Computed values

When Ca and Zr co-doped wurtzite AlN (16.7% and 16.7% of cation sites, respectively) (stress-free, one quasi-random Al32Ca8Zr8N48 cell) is calculated with PBEsol (remark: the same calculation in r2SCAN+rVV10 missed its lab check), the squared thickness-mode coupling factor k_t² is 12.9 %. We ran r2SCAN on the chlorine-on-oxygen substitutional defect in InGaZnO4 (amorphous) (charge -1, as a chloride ion, with two electrons trapped near it, with Cl bonded to Zn at 2.35 Å, In at 2.61 Å, Ga at 2.65 Å) (remark: a learned potential made the glass; in a larger cell the conduction band may take its electrons) and found that its harmonic wavenumber of the highest localised defect vibration (host immobilised) is 271 1/cm and its net Bader charge of that chlorine atom is -0.66 e. We ran rev-vdW-DF2 with HSE06 band edges on N incorporated on the As sublattice in zinc blende indium arsenide (with the pure elements as reservoirs) (remark: not checked against measurements) and found that its defect formation energy at mid-gap is 1.13 eV and its favoured charge state with the Fermi energy at the middle of the band gap is 0.00 e. When the 180° domain wall on (100) in tetragonal BaTiO3 (at -0.5% biaxial strain across the polar axis) is calculated with r2SCAN (remark: not checked against measurements), the ΔP between the adjacent domains is 85.8 μC/cm². We ran RPBE on Co at the Σ13 (31-40)[0001] symmetric tilt grain boundary in hcp Ru (one solute atom per 0.83 nm²) (remark: only its sign in r2SCAN was checked against measurements; the host has moments that may be an artifact) and found that its Rice-Wang change in work of separation per solute atom, solute left in its as-cleaved position (negative if embrittling) is 0.09 eV. When Hf migration by the vacancy mechanism in Rh (space group Fm-3m) (on Rh's site, paired with a vacancy of Rh) is calculated with RPBE on r2SCAN geometries (remark: the same calculation in r2SCAN missed its lab check on differences between solutes), the Q with thermal equilibrium vacancies is 3.29 eV and the Q at fixed vacancy concentration is 1.53 eV. When the band of the bend of NH bonded to two Si (the 4th highest in wavenumber of 4 such; one mode per cell) at the reacting site after the step N-HfCl3* + NH3 → N-HfCl2(NH2)* + HCl (earlier: HfCl4 binds at N-H and loses Cl as HCl) on β-Si3N4(0001) with 6.0 NH2/nm² and 6.0 NH/nm² (1.5 nm² cell) is calculated with r2SCAN+rVV10 (remark: the product may have lower forms; less sure, as it couples to atoms that were held), the share of the assigned vibration in the band is 57 %. When the gas-phase reaction PdF2 → PdF + F is calculated with a collision-limit estimate on CCSD(T)//PBE0-D3(BJ) (remark: not checked against measurements; spin-orbit coupling is treated only roughly; a ground state's spin is unsure), the upper-bound log10 k(p→∞) at 200 °C, with k in s⁻¹ is -15.0, the upper-bound log10 k(p→∞) at 300 °C, with k in s⁻¹ is -9.5 and the upper-bound log10 k(p→∞) at 400 °C, with k in s⁻¹ is -5.6. When C15 YIr2 (r2SCAN structure) is calculated with PBEsol, the ρλ at constant λ is 24.9 ×10⁻¹⁶ Ω m². When the K–W pair (neutral atoms, isolated) (lowest electronic state found, spin-unrestricted) is calculated with scalar-relativistic r2SCAN, the spin-squared expectation value ⟨S²⟩ at 0.7 Å is 0.75, the spin-squared expectation value ⟨S²⟩ at 0.8 Å is 0.75, the spin-squared expectation value ⟨S²⟩ at 0.9 Å is 3.75, the spin-squared expectation value ⟨S²⟩ at 1 Å is 0.76, the spin-squared expectation value ⟨S²⟩ at 1.1 Å is 0.76 and the spin-squared expectation value ⟨S²⟩ at 1.2 Å is 3.76. We ran rev-vdW-DF2 on the reaction Ti(CH3CH(CH3)O)* → Ti(CH3C(CH3)O)* + H* on Al-terminated Al3Ti(110) (remark: this method puts whole depositions too far uphill) and found that its ΔE_rxn (species adsorbed separately) is 0.52 eV. When the reaction SiH4(g) + H* → SiH3* + H2(g) (exchange with a surface group; the molecule's Si atom gives one of its own H atoms to the leaving group, and takes the surface's) at a surface Si atom on Si(110) surface with H termination (1.25 nm² cell) is calculated with ωB97M-V//r2SCAN+rVV10 (remark: not checked against measurements), the precursor-state adsorption energy before reaction (negative = bound) is -0.17 eV, the energy of the separated products relative to the separated reactants is -0.01 eV, the reaction energy from separated reactants to adsorbed products, before desorption is -0.03 eV and the desorption energy of the gas-phase product is 0.02 eV. We ran HSE06 on r2SCAN+rVV10 geometries on Ti-doped tetragonal ZrO2 (P42/nmc) with 6.25% of the cation sites substituted (clamped to the polar phase's (001) plane at -3% biaxial strain, in its own lowest orientation, one quasi-random Zr30Ti2O64 cell) (remark: not checked against measurements) and found that its E_HOMO − E_HOMO(polar Pca2_1 film), anion-aligned is -0.14 eV and its CBO with respect to the polar Pca21 film, aligned at the anions is 0.28 eV. We ran ωB97M-V/C-PCM//B3LYP-D4 with no outer waters and a literature proton hydration energy on the aqueous half-reaction [MoOCl(OH)3(H2O)]⁻ + e⁻ ⇌ [MoCl(OH)5]²⁻ (remark: the same calculation in ωB97M-V/SMD missed its lab check) and found that its E° vs SHE is -1.15 V. We ran rev-vdW-DF2 on the reaction Ti(CH3)2Cp2* → Ti(CH2)(CH3)Cp2* + H* on Si-terminated C49-TiSi2(021) (axes a < c < b) (remark: this method puts whole depositions too far uphill) and found that its ΔE_rxn (species adsorbed separately) is -0.45 eV. When an I atom (bonded to Hf; accepting 2 H bonds from O; one of 4 alike) of intact adsorbed HfI4 on α-Al2O3 (0001) (hydroxylated, bridging OH: 15.3 nm⁻²) (coverage 0.73 per nm²) is calculated with r2SCAN ΔSCF on r2SCAN+rVV10 geometries (remark: its lab check passed, but had no case like this), the I 3d5/2 XPS peak position on a binding-energy scale zeroed at the adsorbate-free surface's vacuum level and calibrated with one measured line is 622.84 eV. When the C self-interstitial in 4H-silicon carbide (4H polytype, charge -1, spin 1/2, about Cs symmetry, nucleus: C with 4 Si at 1.85 to 1.89 Å, 2.8 Å from the atom with the most spin, mean of 2 alike) is calculated with PBEsol on HSE06 geometries, the isotropic ¹³C hyperfine coupling constant is 15.7 MHz, the dipolar ¹³C hyperfine coupling constant T (A∥ = a_iso + 2T) is 1.94 MHz and the spin-up minus spin-down electron count in the atom's Voronoi cell is 0.020 electrons. We ran r2SCAN on polar o-phase (Pca21) HfO2 containing uncompensated O vacancies at a site concentration of 3.12% ((001) film at +2% biaxial strain, Hf32O62 cell, single domain, axis 1 the long one and 3 along the polarization as counted from fluorite) (remark: not checked against measurements) and found that its elastic tensor component C44 is 90 GPa, its elastic tensor component C55 is 72 GPa and its elastic tensor component C66 is 112 GPa. When a complex of H at an interstitial site and H at an interstitial site in monoclinic hafnium oxide (space group P21/c) (charge -1, spin 1/2, about Ci symmetry, nucleus: O with 4 Hf at 2.13 to 2.28 Å, 2.73 Å from the atom with the most spin, mean of 2 alike) is calculated with DD-PBE0 on HSE06 geometries (remark: this charge is never the stable one), the isotropic part of the ¹⁷O hyperfine tensor is -4.16 MHz, the oxygen-17 anisotropic hyperfine constant b, defined by A∥ = a + 2b is -2.67 MHz, the ¹⁷O quadrupole coupling constant is 0.70 MHz and the spin-up minus spin-down electron count in the atom's Voronoi cell is 0.023 electrons. When the reaction O-H* + Hf(NO3)4 → O-Hf(NO3)3* + HNO3 on methylated amorphous SiO2 with 2.8 Si-CH3/nm² and 1.4 OH/nm² (model of SiOCH) (1.45 nm² cell) is calculated with r2SCAN+rVV10 (remark: not checked against measurements; one patch of a glass that a learned potential made; other bonds change too; the product isn't quite the equation's; the slab may have a lower form), the reaction energy between isolated reactants and isolated products is -0.14 eV. When the gas-phase dissociation Si(nPr)Cl → SiCl + nPr is calculated with CCSD(T)//ωB97X-D3(BJ) (remark: not checked against measurements), the D_0 is 2.98 eV. We ran r2SCAN on molybdenum-doped P6₃mc ZnO with 2.08% substitution on the zinc sublattice (8.8×10²⁰ dopant atoms/cm³) (periodic array of neutral dopants, at the undoped r2SCAN lattice, no spin-orbit coupling) (remark: the same calculation in HSE06 missed its lab check; the Fermi level is uncertain) and found that its εF − εv is 2.645 eV and its shift of the absorption edge to higher energy is 1.587 eV. When an O atom (bonded to C and Si, and to Mo of the surface) of intact adsorbed SiMe3(OMe) on p(2×1)-O/Mo(110) (0.5 ML, threefold hollow) (coverage 0.89 per nm²) is calculated with RPBE ΔSCF on r2SCAN+rVV10 geometries (remark: its lab check passed, but had no case like this; at best metastable, as a reacted form is lower), the O 1s BE (vs. EF, one-point calibration to experiment) is 532.54 eV. When L12 Mg3In (space group Pm-3m) ((001) top surface, current in that plane and perpendicular to [100], single crystal with fully diffuse surfaces) is calculated with r2SCAN + a Boltzmann size-effect model (remark: not checked against measurements; its bulk resistivity comes from a calculation that missed its lab check), the electrical resistivity as a 5 nm thin film at 295 K is 13.9 μΩ-cm, the electrical resistivity as a 10 nm thin film at 295 K is 10.3 μΩ-cm and the electrical resistivity as a 20 nm thin film at 295 K is 8.24 μΩ-cm. We ran r2SCAN on an O atom (bonded to 3 In and 1 Ga; to 2 In and 1 Ga without the defect; 3.73 Å from the defect) at interstitial H (charge -1; as H on metal; nearest metals Zn at 1.6 Å, Ga at 1.8 Å, In at 3.0 Å, Zn at 3.5 Å and In at 3.5 Å) in amorphous In-Ga-Zn oxide (In:Ga:Zn = 2:1:2) (remark: such values missed their lab check; a learned potential made the glass; usually not the lowest form at this charge; includes a lasting rearrangement of the glass) and found that its ¹⁷O quadrupolar coupling constant C_Q is 4.15 MHz and its asymmetry parameter η of the electric field gradient tensor is 0.61. We ran r2SCAN-D4//ωB97X-D3(BJ) on the gas-phase reaction HfI4 + SiH(OSiH3)3 → HfHI3 + SiI(OSiH3)3 (second reactant: a molecular model of a hydride; surface modeled: silica) (remark: not checked against measurements; the saddle lies below the separated products; another of the model's groups binds in the highest saddle, which may lie too low) and found that its ΔH‡(298 K) relative to separated reactants on the singlet surface is 65.0 kJ mol⁻¹. When Si incorporated on the Y sublattice in cubic yttrium oxide (space group Ia-3) (charge +1, on the Y site with 6 O at 2.25 to 2.33 Å, atom: O with 3 Y at 2.14 to 2.16 Å, 3.0 Å from the defect) is calculated with r2SCAN ΔSCF (remark: such values missed their lab check), the O 1s XPS chemical shift relative to the defect-free host is -0.33 eV, the initial-state component of the oxygen 1s XPS chemical shift, referenced to the defect-free host is -0.31 eV and the core-hole screening component of the oxygen 1s XPS chemical shift vs. the defect-free crystal is -0.02 eV. We ran optB88-vdW//rev-vdW-DF2 on Al–I scission (Al(N(CH3)2)I2* → Al(N(CH3)2)I* + I*) on the Al termination of γ-TiAl(110) (remark: this method puts whole depositions too far uphill) and found that its ΔE_rxn (species adsorbed separately) is -0.01 eV. When one H2 molecule in amorphous SiO2 with one OH group to six Si (modelled as Si36O75H6) (at one cell's bottleneck, in a ring of 11 Si and 11 O atoms, centred 2.32 Å from the nearest atom of the undisturbed glass, closest contact H to O 2.25 Å) is calculated with PBE0-D3(BJ) on r2SCAN+rVV10 geometries (remark: not checked against measurements; the glass is a bond-switching model), the Ea for permeation (highest transition state on the easiest route through the glass vs. the free gas) is 0.19 eV and the ETS − E_min for diffusion (TS: highest point of the easiest path through the glass, min: lowest-energy site) is 0.34 eV. When an O atom (bonded to 1 In, 1 Ga and 2 Zn; 3.23 Å from the defect) at an O vacancy (charge +2; the missing O was bonded to 4 Zn; nearest metals Zn at 2.0 Å, Zn at 2.1 Å, Zn at 2.2 Å, Zn at 2.8 Å and Zn at 3.3 Å) in a-InGaZnO (In:Ga:Zn = 1:1:4) is calculated with HSE06 on r2SCAN geometries (remark: such values missed their lab check; a learned potential made the glass; the sign means little, as η is near 1), the ¹⁷O quadrupolar coupling constant C_Q is 2.15 MHz. We ran ωB97X-D3(BJ) on the gas-phase MoF5 + CH3 → MoF4 + CH3F abstraction transition state (triplet path) and found that its breaking molybdenum–fluorine bond distance is 1.92 Å, its Mayer bond index of the breaking Mo···F bond is 0.69, its r_C–F (forming bond) is 2.13 Å and its Mayer bond order of the incipient C···F bond is 0.15. We ran r2SCAN molecular dynamics on the recoil ejection of O from the surface of bare α-MoO3(010) (kick along the outward normal to the O atom, which has 1 O-Mo bond to the surface and is outermost, 1.29 nm² cell at 0 K, one trajectory after a recoil of 7.439 eV) and found that its restoring force on the oxygen atom at t = 6.2 fs is 6.25 eV/Å, its restoring force on the oxygen atom at t = 14.95 fs is 3.24 eV/Å, its restoring force on the oxygen atom at t = 28.15 fs is 1.33 eV/Å and its restoring force on the oxygen atom at t = 45.93 fs is 0.43 eV/Å.